DFT results

rev-vdW-DF2 run on Na adatom on free-standing monolayer 2H-MoS₂ (remark: depends on the cell's size; not checked against measurements) finished: E_f(q = 0), μ_Na = μ(bcc Na) = -0.28 eV